Simulation summary

Measurements on CaTiO3 (Pnma) find a thermal conductivity of 0.0439 W/(cm K), or 4.39 W/(m K) (335.2 K) and a thermal conductivity of 4.7 W/(m K) (ceramic, 298 K, 2.2% porosity). Within Boltzmann equation in PET-MAD, on a structure that the potential relaxed and DFT didn't, orthorhombic calcium titanate (Pnma) (temperature: 300) is found to have a MLIP-BTE fraction of phonon thermal conductivity arising from intermode tunneling at 300 K of 31.00 %, a four-phonon scattering fraction for heat-carrying phonons at 300 K (BTE, MLIP) of 17.0 %, a cutoff MFP giving half of the total lattice thermal conductivity at 300 K by the BTE with a machine-learned force field of 3.0 nm, a MLIP lattice thermal conductivity in the a direction at 300 K from the phonon BTE of 4.61 W m⁻¹ K⁻¹, a κL along b at 300 K (BTE, MLIP) of 4.54 W m⁻¹ K⁻¹ and a c-axis lattice thermal conductivity at 300 K from the Boltzmann transport equation with a machine-learned potential of 4.41 W m⁻¹ K⁻¹.